First-principles data

crystal  space group  functional  remark  energy of formation [eV/atom]
Hf2TlC  No. 194  OFR2  -  -0.8
TiSn3S7Te  P3m1  MS2  doubtful: it includes the strain energy of another functional's geometry  -0.6
PbPtO3  No. 63  LDA  doubtful: it includes the strain energy of another functional's geometry  -1.1
Ta3SnO8  No. 3  r²SCAN  -  -2.6
Ta3Nb  No. 63  LAK  doubtful: it includes the strain energy of another functional's geometry  0.0
LaMnTiSi2  No. 119  PBEsol  -  -0.6
Pt3PdNi4  No. 25  HSE06  doubtful: it includes the strain energy of another functional's geometry  -0.2
Sn4CdS4Te  No. 87  LDA  doubtful: it includes the strain energy of another functional's geometry  -0.5
LaLuCu2O6  No. 155  WC  doubtful: it includes the strain energy of another functional's geometry  -2.2
MgHfO3  No. 99  r²SCAN  doubtful  -3.2
CdPb4Te2Se3  No. 8  r²SCAN  -  -0.6
Zr4V5  I4/mmm  PBEsol  -  0.2